Simulation summary

UCuSb2 in P4/nmm, (100) surface, 6.4 Å thin film by DFT-PBEsol -> net magnetic moment 0.58 μB/atom
YCu3P2 in P-3m1, (11-20) surface, 5.9 Å thin film by DFT-r2SCAN -> computed band gap 0.00 eV
SnSiGe2 in Pm, neutral vacant Ge site (Va_Ge) (next to 2 Si and 2 Sn), periodic cell with 32 atoms by DFT-r2SCAN -> mean outward shift of the defect site's first shell of neighbours -0.410 Å, largest shift of a host atom 0.500 Å
Rb3FeO3 in C2/m, N dopant on an O site (N_O) (5-fold site), 1 in every 12 substituted by PBEsol+DMFT -> largest lasting moment of a d shell in the paramagnet 4.644 μB, largest instantaneous moment of a d shell 4.678 μB
GeI2 (germanium diiodide) in R-3m by DFT (LDA) -> hole mass (harmonic mean over directions) 1.729 m_e
TbB6 (terbium hexaboride) in Pm-3m, (111) surface, 7.1 Å thin film by DFT-PBEsol (remark: doubtful) -> density of states within about 0.2 eV of the Fermi level 0.963 states/eV per atom
ZrCoNiSn in F-43m, Pd substituting for Co, 1 in 8 by DFT-PBEsol -> density of states within about 0.4 eV of the Fermi level 0.861 states/eV per atom, spin polarisation near the Fermi level 0.59 %, net spin moment of the cell 0.101 μB, largest spin moment on one atom 0.436 μB
LaBSiO5 in P3_1, neutral interstitial O (O_i), periodic cell with 24 atoms by DFT-r2SCAN -> computed widest gap near the Fermi level 4.030 eV, computed gap between filled and empty levels 4.030 eV
SrSnO3 (strontium stannate) in Imma, Ti dopant on a Sr site (Ti_Sr), 1 in every 8 substituted by optB88-vdW (remark: doubtful: it includes the strain energy of another functional's geometry) -> substitution energy 2.21 eV
Bi3SbS2Te4 in Pm, 2D form, 2 layers thick by rVV10 -> cleavage energy 0.44 J/m2
HfTaTi2Se8 in Cm, neutral H interstitial (H_i), relative to the pure elements, supercell of 36 atoms by rVV10 -> formation energy 0.90 eV
WRuNi2 in I4/mmm, (100) surface, 5.4 Å thin film by DFT-r2SCAN -> surface energy 3.12 J/m2